OZn, substitutional Tc on the Zn site, charge +1, spin 2, about Cs symmetry, nucleus: Zn with 4 O at 1.93 to 2.03 Å, 2.99 Å from the atom with the most spin, mean of 2 alike; PBEsol on HSE06 geometries; zinc-67 nuclear quadrupole coupling constant (NQCC): 21.7 MHz; local spin population from Voronoi analysis: 0.012 electrons